| compound | functional | remark | result |
|---|---|---|---|
| trigonal Ni2In3 (0001) on hexagonal MgB2 (10-11) | r2SCAN+rVV10 | - | W_sep 1.64 J/m2; shortest film–substrate distance 2.12 angstrom; work function difference (Ni2In3 minus MgB2) 0.767 eV |
| cubic CdF2 (111) on tetragonal AgGaS2 (110) | r2SCAN+rVV10 | - | W_sep 0.533 J/m2; shortest film–substrate distance 1.84 angstrom; interface dipole potential -0.312 eV |
| orthorhombic CaTiO3 (001) on tetragonal CuGaSe2 (110) | r2SCAN+rVV10 | - | W_sep 1.08 J/m2; shortest film–substrate distance 1.90 angstrom; interface dipole potential -1.44 eV |
| monoclinic Ga2O3 (100) on tetragonal InPS4 (100) | r2SCAN+rVV10 | - | W_sep 0.224 J/m2; shortest film–substrate distance 2.87 angstrom; interface dipole potential 0.379 eV |
| rhombohedral TlBiTe2 (0001) on hexagonal MoSe2 (0001) | r2SCAN+rVV10 | - | W_sep 0.256 J/m2; shortest film–substrate distance 3.29 angstrom; interface dipole potential -0.387 eV |
| P6322 BaAl2O4(0001) on P63/mmc MoSe2(0001) | r2SCAN+rVV10 | - | W_sep 0.431 J/m2; shortest film–substrate distance 2.90 angstrom; interface dipole potential 0.424 eV |
| cubic InAs (110) on orthorhombic MgB4 (101), coincidence cell 2 | r2SCAN+rVV10 | - | W_sep 1.39 J/m2; shortest film–substrate distance 2.08 angstrom; interface dipole potential 1.49 eV |
| L12 TmIn3 (100) on hexagonal WC (10-10) | r2SCAN+rVV10 | - | W_sep 2.96 J/m2; shortest film–substrate distance 2.23 angstrom; work function difference (TmIn3 minus WC) -1.84 eV |
| cubic HoTl (110) on tetragonal BaWO4 (101) | r2SCAN+rVV10 | this method failed a lab check: work of separation | W_sep 0.850 J/m2 |
| orthorhombic Sr2SnS4 (010) on cubic Ge (110) | r2SCAN+rVV10 | - | W_sep 0.916 J/m2; shortest film–substrate distance 2.28 angstrom; interface dipole potential -1.11 eV |
| cubic SrSe (100) on orthorhombic Ba2PdF6 (100) | r2SCAN+rVV10 | - | W_sep 1.08 J/m2; shortest film–substrate distance 2.35 angstrom; interface dipole potential -0.303 eV |
| rhombohedral KTbS2 (0001) on cubic Ge (100), coincidence cell 2 | r2SCAN+rVV10 | - | W_sep 0.395 J/m2; shortest film–substrate distance 3.41 angstrom; interface dipole potential -3.09 eV |
| MgCu2-type NdPt2 (111) on hcp Er (0001) | r2SCAN+rVV10 | - | W_sep 3.21 J/m2; shortest film–substrate distance 2.67 angstrom; work function difference (NdPt2 minus Er) 0.643 eV |
| P63/mmc Ti3AlC2(0001) on P6/mmm LaZn5(10-10), fit 2 | r2SCAN+rVV10 | - | W_sep 3.32 J/m2; shortest film–substrate distance 2.58 angstrom; work function difference (Ti3AlC2 minus LaZn5) 0.542 eV |
| cubic La2Hf2O7 (110) on zinc-blende BN (110) | r2SCAN+rVV10 | - | W_sep 1.08 J/m2; shortest film–substrate distance 1.46 angstrom; interface dipole potential -2.04 eV |
| bcc Cr (110) on hexagonal WC (10-10) | r2SCAN+rVV10 | - | W_sep 5.77 J/m2; shortest film–substrate distance 1.89 angstrom; work function difference (Cr minus WC) -0.742 eV |
| Fm-3m Al(100) on Cmc21 Cs2S3(110) | r2SCAN+rVV10 | this method failed a lab check: work of separation | W_sep 0.572 J/m2 |
| Sb (0001) on top of anti-anatase-structured Mo2N (100) | r2SCAN+rVV10 | - | W_sep 1.52 J/m2; interface distance d_int 2.37 angstrom |
| tetragonal MoSi2 (110) on cubic HfW2 (100), coincidence cell 2 | r2SCAN+rVV10 | - | W_sep 4.32 J/m2; shortest film–substrate distance 2.54 angstrom; work function difference (MoSi2 minus HfW2) 0.234 eV |
| rhombohedral TlBiTe2 (10-14) on cubic BaSnO3 (100) | r2SCAN+rVV10 | - | W_sep 0.691 J/m2; shortest film–substrate distance 2.42 angstrom; interface dipole potential 0.0585 eV |
| W (110) on top of N-terminated δ-MoN-structured MoN (11−20) | r2SCAN+rVV10 | - | W_sep 3.75 J/m2; work of adhesion (capped at twice the metal surface energy) 3.75 J/m2; θc 92.3 deg; interface distance d_int 1.21 angstrom |
| tetragonal BaO2 (001) on cubic Si (100), coincidence cell 2 | r2SCAN+rVV10 | - | W_sep 2.48 J/m2; shortest film–substrate distance 1.56 angstrom; interface dipole potential -0.0572 eV |
| Pm-3m ScPt3(100) on Fm-3m TiC(100) | r2SCAN+rVV10 | - | W_sep 3.01 J/m2; shortest film–substrate distance 2.20 angstrom; work function difference (ScPt3 minus TiC) 0.616 eV |
| tetragonal CuAl2 (101) on hexagonal TaS2 (0001) | r2SCAN+rVV10 | - | W_sep 1.37 J/m2; shortest film–substrate distance 2.27 angstrom; work function difference (CuAl2 minus TaS2) -1.44 eV |
| M'-type GdTaO4 (001) on orthorhombic MgSiN2 (010) | r2SCAN+rVV10 | - | W_sep 2.88 J/m2; shortest film–substrate distance 1.67 angstrom; interface dipole potential 1.12 eV |
| face-centered cubic Al (100) on orthorhombic Nb3B4 (001) | r2SCAN+rVV10 | - | W_sep 4.00 J/m2; shortest film–substrate distance 2.50 angstrom; work function difference (Al minus Nb3B4) 0.398 eV |
| cubic CaTe (100) on tetragonal SnO2 (100) | r2SCAN+rVV10 | - | W_sep 0.621 J/m2; shortest film–substrate distance 2.33 angstrom; interface dipole potential -1.10 eV |
| MAX-phase Zr2InN (0001) on orthorhombic YGe (111) | r2SCAN+rVV10 | - | W_sep 2.99 J/m2; shortest film–substrate distance 2.69 angstrom; work function difference (Zr2InN minus YGe) 0.798 eV |
| fcc Cu (111) on trigonal SrZn2As2 (0001) | r2SCAN+rVV10 | this method failed a lab check: work of separation | W_sep 1.62 J/m2 |
| Fm-3m Pt(100) on P4/nmm Bi2OS2(001) | r2SCAN+rVV10 | this method failed a lab check: work of separation | W_sep 2.19 J/m2 |
| P63/mcm Ta5N6(0001) on F-43m GaSb(111)B, fit 2 | r2SCAN+rVV10 | this method failed a lab check: work of separation | W_sep 1.99 J/m2 |
| P-3m1 Ta2C(0001) on R-3m GaGeTe(0001) | r2SCAN+rVV10 | this method failed a lab check: work of separation | W_sep 1.42 J/m2 |